Computed values

| formula | space group | system | method | remark | result | experimental value |
|---|---|---|---|---|---|---|
| Ti-Co-Cu-Al compound TiCoCuAl | P4mm, tetragonal | - | r²SCAN | - | electronic DOS in a window of about ±0.2 eV centered on the Fermi energy 0.656 states/eV per atom; Fermi-surface average of v_F 2.940 10⁵ m/s | - |
| GaB5N5P | P3m1, trigonal | - | LDA | doubtful: it includes the strain energy of another functional's geometry | ΔE_f -0.57 eV atom⁻¹ | - |
| ZrWSiGe | Pmm2, orthorhombic | in the WTiSiGe lattice | r²SCAN | - | calculated energy band gap 0.00 eV | - |
| NbCrN | P4/nmm | -1% biaxial strain in the (001) plane | PET-MAD-S 1.6 (machine-learned potential) | without LO-TO splitting | highest phonon wavenumber at q = 0 (without LO–TO splitting) 628 1/cm | - |
| LiNbO3-type FeInO3 | - | under biaxial strain of +1% in the (11-20) plane | r²SCAN | not the ground state | maximum atom-resolved spin moment 4.139 μB; strain energy 1.607 meV per atom; average of the two in-plane principal stresses (tension taken as positive) 2.489 GPa | - |
| SrCo2 | Fd-3m | on the lattice of SrRh2 | r²SCAN | - | lowest zone-centre optic mode frequency (negative when imaginary) -66.92 1/cm | - |
| Mg2GeSiN4 | Pc | at 10 GPa | GGA-PBEsol | - | lowest zone-centre optic mode frequency (negative when imaginary) 166.6 1/cm; relative permittivity ε_r (electronic contribution, averaged over directions) 4.614; n_avg (long-wavelength limit, mean over directions) 2.148 | - |
| AlIn2PAs2 | I-4m2, tetragonal | - | LDA | without LO-TO splitting | highest phonon wavenumber at q = 0 (without LO–TO splitting) 362 1/cm | - |
| MoSTe | R3m | +2.4% biaxial strain in the (0001) plane | rev-vdW-DF2 | - | lowest zone-centre optic mode frequency (negative when imaginary) 157.8 1/cm | - |
| CdSn3O4 (cadmium tin oxide) | P4mm, tetragonal | - | LDA | doubtful: it includes the strain energy of another functional's geometry | ΔE_f -1.32 eV atom⁻¹ | - |
| beta-MoSi2 | P6222, hexagonal | - | GGA-PBEsol | doubtful: the gap is so narrow that the bands may be crossed or inverted | calculated energy band gap 0.04 eV | - |
| GdPd2P2 | I4/mmm | - | r²SCAN | without LO-TO splitting | highest phonon wavenumber at q = 0 (without LO–TO splitting) 453 1/cm | - |
| KCu4As2 | R-3m | -1.5% biaxial strain in the (0001) plane | PET-OMAD-S (machine-learned potential) | - | strain energy 5.043 meV per atom; average of the two in-plane principal stresses (tension taken as positive) -3.111 GPa | - |
| CdTe (cadmium telluride) | - | +2.4% [110] uniaxial strain, lateral dimensions fixed | GGA-PBE | - | conduction-band effective mass 0.05 m_e | unstrained CdTe (zincblende, F-43m): electron mass = 0.11 m_e (300 K) |
| Fe3NiAs4 (iron nickel arsenide) | Pm, monoclinic | - | rSCAN | - | calculated energy band gap 0.00 eV | - |
| MgZn5O6 (magnesium zinc oxide) | P3m1, trigonal | under biaxial strain of +2% in the (0001) plane | CHGNet 0.3.0+D3(BJ) (machine-learned potential) | - | volume 12.2 Å^3/atom | - |
| Zn2SSe | P-4m2, tetragonal | under biaxial strain of +3% in the (001) plane | GGA-PBEsol | - | volume 21.2 Å^3/atom | - |
| Mo6C5 (molybdenum carbide) | C2/m, monoclinic | - | PET-OMat-S (machine-learned potential) | without LO-TO splitting | highest phonon wavenumber at q = 0 (without LO–TO splitting) 728 1/cm | - |
| ScCu2InO4 (scandium copper indium oxide) | P2/m, monoclinic | under biaxial strain of -1% in the (001) plane | GGA-PBE | doubtful | orientationally averaged effective hole mass (harmonic average) 3.700 m_e | - |
| In2Cd3GeO8 | Cm, monoclinic | uniaxial strain ε = -2% along [100] | GGA-PBE | - | conduction-band effective mass 0.16 m_e | - |
| LiBiHf2O6 (lithium bismuth hafnium oxide) | C2/m, monoclinic | under biaxial strain of +1.6% in the (001) plane | GGA-PBE | - | a-axis length 10.83 Å; b lattice parameter 5.801 Å; c 5.350 Å; theoretical density 7.084 g/cm^3; mean distance to the closest neighbouring atom 2.039 Å; min. Hf–1NN distance 1.889 Å | - |
| CsBaInP2 (cesium barium indium phosphide) | P-4m2, tetragonal | - | MS2 | - | calculated E_g (direct) 0.703 eV | - |
| GaAl5P6 | Cm | - | HSE06@PBE | - | calculated E_g (direct) 2.467 eV | - |
| In6PAs5 | P3m1, trigonal | under biaxial strain of -1.2% in the (0001) plane | GFN1-xTB (tight binding) | - | strain energy 2.098 meV per atom; average of the two in-plane principal stresses (tension taken as positive) -1.021 GPa | - |